DFT results

Task: estimate the BEEF-vdW on rescaled rev-vdW-DF2 geometries result for C incorporated interstitially just under the mixed Co–Si termination of CoSi(100) (most stable subsurface site at depths of 2.15 to 4.3 Å, 1.3 C per nm²) (remark: the same calculation in rev-vdW-DF2 missed its lab check on pure metals).
Answer: E − E(C on surface) 2.09 eV

Q: What does RPBE on rescaled rev-vdW-DF2 geometries give for atomic carbon incorporated interstitially just below the Si-terminated (111) facet of C54 TiSi2 (axes a < b < c, 1.5 C atoms/nm², most stable site up to 2.15 Å deep) (remark: the same calculation in rev-vdW-DF2 missed its lab check on pure metals; the clean surface is partly reconstructed; a host atom moved far off its site; reference state: a host atom moved far off its site)?
A: The E − E(C on surface) is 0.87 eV.